alpha-AlF3 (01-12), 6-fold coordinated site, reaction Al* + 3 F* + PMe3(g) → Al vacancy + AlF3(PMe3)(g) at a top Al atom (originally bonded to 6 F), 1.92 nm² cell
functional: r²SCAN+rVV10
remark: not checked against measurements
overall ΔE per removed atom: 4.08 eV

(01-12) surface of InF3, reaction In* + 3 F* + 2 PEt3(g) → In vacancy + InF3(PEt3)2(g) at a top In atom (originally bonded to 6 F), 1.17 nm² cell
functional: rev-vdW-DF2//r²SCAN+rVV10
remark: not checked against measurements
overall ΔE per removed atom: 1.51 eV

(111) surface of CdF2, reaction Cd* + 2 F* + HI(g) → Cd vacancy + CdFI(g) + HF(g) at a top Cd atom (originally bonded to 7 F), 1.50 nm² cell
functional: rev-vdW-DF2//r²SCAN+rVV10
remark: r2SCAN+rVV10 missed its lab check on which materials etch
overall ΔE per removed atom: 2.58 eV

β-ZrF4 (-111) facet, reaction Zr* + 4 F* + SiH4(g) → Zr vacancy + ZrHF3(g) + SiH3F(g) at a top Zr atom (originally bonded to 6 F), 1.80 nm² cell
functional: ωB97M-V//r²SCAN+rVV10
remark: r2SCAN+rVV10 missed its lab check on which materials etch
overall ΔE per removed atom: 3.75 eV

fluorinated m-HfO2(-111) with 18.3 F/nm², reaction Hf* + 4 F* + 3 CH3SH(g) → Hf vacancy + HfF(SCH3)3(g) + 3 HF(g) at a top Hf atom (originally bonded to 6 F; already out on the surface, 6.3 Å from its lattice site), in a rebuilt form of the surface, 1.31 nm² cell
functional: RPBE//r²SCAN+rVV10
remark: r2SCAN+rVV10 missed its lab check on which materials etch; the surface has many rebuilt forms, and lower ones may exist; the surface is metastable, as it has a lower form
overall ΔE per removed atom: 3.87 eV

(-111) surface of HfF4, reaction Hf* + 4 F* + 2 CH4(g) → Hf vacancy + HfF2(CH3)2(g) + 2 HF(g) at a top Hf atom (originally bonded to 6 F), 1.78 nm² cell
functional: RPBE//r²SCAN+rVV10
remark: r2SCAN+rVV10 missed its lab check on which materials etch
overall ΔE per removed atom: 5.71 eV

(110) surface of MgF2, reaction Mg* + 2 F* + iPrOH(g) → Mg vacancy + MgF(OiPr)(g) + HF(g) at a top Mg atom (originally bonded to 5 F), 1.58 nm² cell
functional: r²SCAN+rVV10
remark: this method missed its lab check on which materials etch
overall ΔE per removed atom: 6.86 eV

bulk MnCl2 crystal [R-3m], etch reaction MnCl2(s) + 2 iPrOH(g) → Mn(OiPr)2(g) + 2 HCl(g)
functional: ωB97M-V//r²SCAN+rVV10
remark: only r2SCAN+rVV10 has a lab check's verdict
overall ΔE per removed atom: 4.32 eV

(111) surface of BaF2, reaction Ba* + 2 F* + HCl(g) → Ba vacancy + BaFCl(g) + HF(g) at a top Ba atom (originally bonded to 7 F), 1.48 nm² cell
functional: rev-vdW-DF2//r²SCAN+rVV10
remark: r2SCAN+rVV10 missed its lab check on which materials etch
overall ΔE per removed atom: 5.30 eV

a-HfOF2, reaction Hf* + 4 F* + 4 SiBr4(g) → Hf vacancy + HfBr4(g) + 4 SiFBr3(g) at a top Hf atom (originally bonded to 6 F), 1.39 nm² cell
functional: RPBE//r²SCAN+rVV10
remark: r2SCAN+rVV10 missed its lab check on which materials etch; one site of one small amorphous model
overall ΔE per removed atom: -0.13 eV

(10-10) surface of LaCl3, reaction La* + 3 Cl* + 3 HCOOH(g) → La vacancy + La(HCOO)3(g) + 3 HCl(g) at a top La atom (originally bonded to 8 Cl), 1.96 nm² cell
functional: ωB97M-V//r²SCAN+rVV10
remark: r2SCAN+rVV10 missed its lab check on which materials etch
overall ΔE per removed atom: 4.98 eV

bulk ZnF2 [P42/mnm], etch reaction ZnF2(s) + 2 H2O(g) → Zn(OH)2(g) + 2 HF(g)
functional: rev-vdW-DF2//r²SCAN+rVV10
remark: only r2SCAN+rVV10 has a lab check's verdict
overall ΔE per removed atom: 2.73 eV

bulk PdCl2 crystal [Pnnm], etch reaction PdCl2(s) + H(Me2amd)(g) → PdCl(Me2amd)(g) + HCl(g) (Me2amd = N,N'-dimethylacetamidinate)
functional: HSE06-D3(BJ)//r²SCAN+rVV10
remark: only r2SCAN+rVV10 has a lab check's verdict
overall ΔE per removed atom: 2.41 eV

a-HfF4, reaction Hf* + 4 F* + 3 CH3OH(g) → Hf vacancy + HfF(OCH3)3(g) + 3 HF(g) at a top Hf atom (originally bonded to 6 F), 1.39 nm² cell
functional: HSE06-D3(BJ)//r²SCAN+rVV10
remark: r2SCAN+rVV10 missed its lab check on which materials etch; one site of one small amorphous model
overall ΔE per removed atom: 3.90 eV

bulk Sc2O3 [Ia-3], etch reaction 1/2 Sc2O3(s) + 3 H(Me2amd)(g) → Sc(Me2amd)3(g) + 1.5 H2O(g) (Me2amd = N,N'-dimethylacetamidinate)
functional: ωB97M-V//r²SCAN+rVV10
remark: only r2SCAN+rVV10 has a lab check's verdict
overall ΔE per removed atom: 2.22 eV

NiCl2(10-14) slab with one more NiCl2 unit, reaction Ni* + 2 Cl* + 2 HNMe2(g) → Ni(NMe2)2(g) + 2 HCl(g) at the added Ni atom (originally bonded to 4 Cl), 1.44 nm² cell
functional: r²SCAN+rVV10
remark: this method missed its lab check on which materials etch; its electronic state is in doubt
overall ΔE per removed atom: 3.18 eV

fluorinated MgO(111), with 13.1 F per nm², reaction Mg* + 2 F* + CH4(g) → Mg vacancy + MgF(CH3)(g) + HF(g) at a top Mg atom (originally bonded to 3 O and 3 F), 1.22 nm² cell
functional: rev-vdW-DF2//r²SCAN+rVV10
remark: r2SCAN+rVV10 missed its lab check on which materials etch
overall ΔE per removed atom: 8.25 eV

SnF4(001), reaction Sn* + 4 F* + 4 Htfac(g) → Sn vacancy + Sn(tfac)4(g) + 4 HF(g) (tfac = trifluoroacetylacetonate) at a top Sn atom (originally bonded to 6 F), 1.65 nm² cell
functional: r²SCAN+rVV10
remark: this method missed its lab check on which materials etch
overall ΔE per removed atom: 4.42 eV

bulk Y2O3 crystal [Ia-3], etch reaction 1/2 Y2O3(s) + 3 CH3COOH(g) → Y(CH3COO)3(g) + 1.5 H2O(g)
functional: rev-vdW-DF2//r²SCAN+rVV10
remark: only r2SCAN+rVV10 has a lab check's verdict
overall ΔE per removed atom: 0.34 eV

CuCl2(001), reaction Cu* + 2 Cl* + 2 HNMe2(g) → Cu vacancy + Cu(NMe2)2(g) + 2 HCl(g) at a top Cu atom (originally bonded to 4 Cl), 1.67 nm² cell
functional: RPBE//r²SCAN+rVV10
remark: r2SCAN+rVV10 missed its lab check on which materials etch; a lower magnetic state may exist; its electronic state is in doubt
overall ΔE per removed atom: 2.36 eV

bulk CaF2 crystal [Fm-3m], etch reaction CaF2(s) + HCOOH(g) → CaF(HCOO)(g) + HF(g)
functional: rev-vdW-DF2//r²SCAN+rVV10
remark: only r2SCAN+rVV10 has a lab check's verdict
overall ΔE per removed atom: 3.77 eV

bulk ScF3 crystal [Pm-3m], etch reaction ScF3(s) + 3 C2H6(g) → Sc(C2H5)3(g) + 3 HF(g)
functional: RPBE//r²SCAN+rVV10
remark: only r2SCAN+rVV10 has a lab check's verdict
overall ΔE per removed atom: 10.61 eV

bulk GaF3 crystal [R-3c], etch reaction GaF3(s) + 2 iPrOH(g) → GaF(OiPr)2(g) + 2 HF(g)
functional: RPBE//r²SCAN+rVV10
remark: only r2SCAN+rVV10 has a lab check's verdict
overall ΔE per removed atom: 1.73 eV

bulk MgCl2 crystal [R-3m], etch reaction MgCl2(s) + CNCH3(g) → MgCl2(CNCH3)(g)
functional: ωB97M-V//r²SCAN+rVV10
remark: only r2SCAN+rVV10 has a lab check's verdict
overall ΔE per removed atom: 1.68 eV